Computed values

Compound; Functional; Nearest-neighbour C_ads–Ru_surf distance [Å]; Nearest-neighbour H_ads–Ru_surf distance [Å]; Nearest-neighbour O_ads–Ru_surf distance [Å]; Maximum C-C bond length within the adsorbate [Å]; Intramolecular C–H bond length of the adsorbed species [Å]; Intramolecular C–O bond length of the adsorbed species [Å]
adsorbed CH3C(C)C(CH3)CHO on Ru(10-15); rev-vdW-DF2; 2.04; 1.95; 2.02; 1.51; 1.18; 1.33